Calculated properties

| Formula | Symmetry | Functional | Density of states within about 0.4 eV of the Fermi level [states/eV per atom] |
|---|---|---|---|
| W3TaS6Te2 | P-6m2, no. 187 | PBE+D3(BJ) | 0.212 |